compound  case  method  remark  Mo 3d5/2 BE (vs. EF, one-point calibration to experiment) [eV]  ΔBE(Mo 3d5/2) vs. the substrate peak [eV]
bare Mo(110)  surface Mo atom (bonded to 10 Mo, and to 2 Cl of the adsorbate; 0.1 Å above the adsorbate-free surface's top heavy atom) beside the adsorbed product of the step MoCl5 → MoCl4* + Cl*, coverage 0.89 per nm²  PBEsol ΔSCF on r2SCAN+rVV10 geometries  its lab check passed, but had no case like this; the product may have lower forms  227.75  -0.15